DFT results

The (Li_Al + Ga_Al) complex in AlN (charge state -2) was studied in DFT-r2SCAN (remark: such values missed their lab check, which had only other elements), where its average change in aluminum 2p binding energy from its perfect-crystal value for 4 atoms 2.7 Å from the defect center (initial-state approximation) equals -1.21 eV, its Al 2p E_B(defective) − E_B(pristine) in the initial-state picture for an atom 3.8 Å from the defect centre equals -1.10 eV and its average change in aluminum 2p binding energy from its perfect-crystal value for 2 atoms 4.4 Å from the defect center (initial-state approximation) equals -1.09 eV.
Bi_6 cluster on monolayer MoTe2 (unreacted adsorbed state) was studied in DFT-PBEsol (remark: the same calculation in r2SCAN+rVV10 missed its lab check; the flat form isn't level), where its energy of the heaped or upright form relative to the flat-lying form equals -1.76 eV.
Within B3LYP-D4/C-PCM, the aqueous oxidation of the Si-H bond of Si-H at a corner of a ten-atom cage cut from silicon and capped with H, as on a (111) face (a cluster model of silicon) by H2SO5 (3 extra waters included explicitly, relative to the preassociated etchant at 1 M, single-step oxidation path) (remark: this method missed its lab check; B3LYP-D4 and ωB97M-V disagree, so the saddle may be misplaced) is found to have a free energy difference at 25 °C between the two points that fix the ωB97M-V barrier (upper minus lower) of 97.3 kJ mol⁻¹.
Within r²SCAN+rVV10 on r²SCAN geometries, an extra Mg atom in amorphous silicon oxycarbide with 9% C and no H (charge 0, mean over cells' lowest sites) (remark: not checked against measurements; the glass is a bond-switching model) is found to have an insertion energy relative to bulk Mg of -0.59 eV and a dissolution energy with respect to a free Mg atom of -2.40 eV.
Within r²SCAN ΔSCF on r²SCAN+rVV10 geometries, an O atom (in C5H15N2O3Sn; bonded to C and O) of the adsorbed product of the step O-SnMe(NMe2)2* + O3 → O-Sn(NMe2)2(OOOMe)* (earlier: SnMe(NMe2)3 binds at O-H and loses NMe2 as HNMe2) on α-cristobalite SiO2(101) with 4.9 single silanols per nm² (coverage 0.61 per nm²) (remark: not checked against measurements; the product may have lower forms) is found to have an O 1s core-level shift with respect to O bound to another O in gaseous O3 of -2.07 eV, an O 1s BE shift due to initial-state effects (reference: O attached to one O in an isolated O3 molecule) of -0.33 eV and a final-state contribution to the O 1s core-level shift relative to O bonded to O in gas-phase O3 of -1.74 eV.
Nb interstitial impurity inside a free-standing trigonal-prismatic (2H) WSe2 monolayer was studied in DFT-HSE06, where its stable charge state, max. equals 1 e and its minimum stable defect charge q_min equals -1 e.
An O atom (bonded to 3 In; 2.29 Å from the defect) at interstitial H (charge -1; as a hydroxyl; nearest metals Zn at 2.4 Å, In at 2.6 Å, In at 2.7 Å, In at 3.0 Å and In at 3.3 Å) in amorphous mixed oxide of indium, gallium and zinc in the atomic proportions 4:1:1 was studied in DFT-r2SCAN (remark: such values missed their lab check; a learned potential made the glass; metals trap two of the electrons, and in HSE06 such forms are almost never as stable as charge +1; includes a lasting rearrangement of the glass), where its ¹⁷O quadrupole coupling C_Q (eQV_zz/h) equals 5.14 MHz and its η_Q equals 0.32.
Within DFT-r2SCAN, Pt on Sn's site in rutile SnO2 (space group P42/mnm) (net spin 1 μB at charge +1 and 0 μB at charge 0) (remark: this method missed its lab check) is found to have a (+/0) CTL above the VBM of 0.34 eV and a (+/0) CTL below the CBM of 1.44 eV.
Zr segregant at the Al-terminated Rh(111)/α-Al2O3(0001) coincidence interface (Γ = 1/0.75 atoms/nm², 3:1 interface supercell, twisted by 30°, Al2O3 lattice strained -2.2% and -2.2%) was studied in DFT-PBEsol (remark: not checked against measurements; an idealized interface, with no sites tried inside the Al2O3; the cell's two interfaces act on each other across the thin layer; a lower structure may exist; a lower, rearranged form isn't counted), where its minimum segregation energy over all sites, relative to a substitutional site in bulk Rh (negative if bound) equals -0.36 eV.
Within PBEsol ΔSCF on r²SCAN+rVV10 geometries, an Al atom (bonded to 3 N, and to 3 Mo of the surface) of intact adsorbed Al(NMe2)3 on adsorbate-free Mo (110) facet (at a coverage of 0.89/nm²) (remark: its lab check passed, but had no case like this; its calibration, in a metal, may not carry over) is found to have an E_B(Al 2p3/2) (E_F = 0, calibrated to one experimental line) of 73.31 eV.
The (Al_Y + Al_Y) complex in cubic Y2O3 (space group No. 206) (most favourable atomic arrangement for each defect charge) was studied in DFT-r2SCAN (remark: not checked against measurements), where its lowest principal elastic dipole moment at charge 0 (positive sign: defect expands the lattice) equals -31.1 eV, its P_2 (q = 0), elastic dipole tensor eigenvalue with P_1 ≤ P_2 ≤ P_3 (positive for expansion) equals -25.5 eV and its elastic dipole tensor, max. principal value (q = 0, > 0 for expansion) equals -15.3 eV.
Ir(100) slab, initially bare, with F surface coverage of 6.8 atoms per square nanometre (1.18 nm² surface cell) was studied in r²SCAN+rVV10 (remark: from a provisional projection), where its bond-averaged F-Ir ICOHP for added F atoms with Ir coordination number 2 equals -2.36 eV and its average F–Ir ICOBI of added F atoms coordinated to 2 Ir equals 0.26.